First-principles data

* B2 C1 Ta3 [Cmmm]: r2SCAN formation energy -0.72 eV per atom
* HoCoNi2B2 [Cmmm]: LDA formation energy -0.59 eV per atom
* Mg2 O4 Pb1 [P4122]: r2SCAN formation energy -2.10 eV per atom
* H2 Se3 Si2 [P61]: r2SCAN formation energy -0.34 eV per atom